At the PBE level, Al replacing Ge (Al_Ge) in Ge2 Si4 W3 in I4/mmm, No. 139 (doped with 25% aluminum) (remark: doubtful) shows a near-Fermi-level density of states (DOS, window half-width ≈ 0.4 eV) of 0.224 states/eV per atom.
According to LDA, a neutral Li vacancy (V_Li) in lithium cobalt arsenide LiCoAs in P4/nmm, No. 129 (24 atoms per supercell) has a near-Fermi-level density of states (DOS, window half-width ≈ 0.4 eV) of 0.683 states/eV per atom.